* bare bixbyite Y2O3(111), surface Y atom (bonded to 5 O; 0.8 Å below the surface's top heavy atom; one of 12 alike): PBEsol ΔSCF on r2SCAN+rVV10 geometries (remark: its lab check passed, but had no case like this; less sure for a transition metal in a compound) XPS chemical shift of Y 3d5/2 from the substrate component 0.03 eV